D019 WCo3 (P63/mmc)
functional: r2SCAN
Fermi-level DOS including spin-orbit effects: 0.68 per eV per atom
cohesive energy including spin-orbit coupling: 5.28 eV atom⁻¹

Sr2CdUS5 (Cmc21)
functional: r2SCAN+rVV10
net magnetization: 0.22 Bohr magnetons per atom

rhombohedral Ni3Co3Se8 (R-3m, No. 166)
functional: r2SCAN
ΔEf: -0.37 eV atom⁻¹

hexagonal Nb4SnB2As (P-6m2, No. 187), 119Sn Mössbauer resonance
functional: r2SCAN
Sn isomer shift δ (vs. CaSnO3 or SnO2): 1.95 mm/s
quadrupole splitting (QS) at the Sn site: 2.30 mm/s
Vzz(Sn): -27.7 ×10²¹ V/m²
η of the EFG at Sn: 0.00

hexagonal Sr2Pd12Si7 (P-6, No. 174)
functional: r2SCAN
unscreened plasma energy of the conduction electrons: 2.75 eV
minimum unscreened ħω_p over polarizations: 2.44 eV
lowest plasmon frequency: 16.27 eV
quasi-static Q_LSPR (−ε1/ε2) at 633 nm: 0.38
fraction of incident sunlight absorbed by an opaque specimen: 40 %
visible transmittance T_vis at a film thickness of 10 nm: 31 %

TlAgSn2Cl6 (P1)
functional: r2SCAN+rVV10
Vzz(Tl): 4.76 ×10²¹ V/m²
η of the EFG at Tl: 0.93
Vzz(Ag): 6.58 ×10²¹ V/m²
η of the EFG at Ag: 0.16

tetragonal Cr5Rh (P4/mmm, No. 123)
functional: r2SCAN
unscreened plasma energy of the conduction electrons: 3.36 eV
minimum unscreened ħω_p over polarizations: 2.52 eV
lowest plasmon frequency: 9.72 eV
fraction of incident sunlight absorbed by an opaque specimen: 45 %
visible transmittance T_vis at a film thickness of 10 nm: 16 %
spectral extent of optical hyperbolicity: 0.00 eV

TaNb4Rh5 (P4/mmm)
functional: r2SCAN
unscreened plasma energy of the conduction electrons: 7.18 eV
minimum unscreened ħω_p over polarizations: 6.87 eV
lowest plasmon frequency: 9.95 eV
fraction of incident sunlight absorbed by an opaque specimen: 34 %
visible transmittance T_vis at a film thickness of 10 nm: 12 %
spectral extent of optical hyperbolicity: 0.00 eV

Pd2Pt8Al (Immm)
functional: r2SCAN
spectral extent of optical hyperbolicity: 0.00 eV
avg. Im ε_inter for λ from 800 to 2500 nm: 77

tetragonal ThCuAsO (P4/nmm, No. 129)
functional: r2SCAN
DOS(EF): 0.030 per eV per atom

triclinic RbAg2IBr6 (P1, No. 1)
functional: r2SCAN+rVV10
computed smallest same-k valence-to-conduction gap with SOC: 0.97 eV

Cs2AgBaCl5 (Cmc21)
functional: HSE06
computed direct band gap: 4.51 eV
computed SOC-corrected band gap: 4.46 eV

tetragonal CaPt4P2 (P42/mnm, No. 136)
functional: r2SCAN
reflectance (λ = 450 nm): 44 %
reflectance (λ = 550 nm): 54 %
reflectance (λ = 633 nm): 57 %
reflectance (λ = 650 nm): 58 %

Y3PtAl3Si2 (P-62m)
functional: r2SCAN
modulus of rigidity (G): 66.6 GPa
E-modulus: 165 GPa
Poisson coefficient: 0.24
volumetric mass density: 5.71 g cm⁻³
bulk modulus (K): 104 GPa
Ranganathan–Ostoja-Starzewski anisotropy index: 0.68

Zn2MnBr6 (Ibam)
functional: r2SCAN+U+rVV10
mean-field ordering temperature: 6.6 K
Weiss constant θ: -6.6 K
spin wave (SW) bandwidth WSW: 0.68 meV
maximum spin wave speed c_max: 0.65 km/s

cubic SrCoP (P213, No. 198)
functional: r2SCAN
volume per atom: 19.0 Å³/atom